DFT results

According to PET-OMAD-S (machine-learned potential), InGaPSb in Pmm2, no. 25 has a heat of formation of -0.13 eV/atom.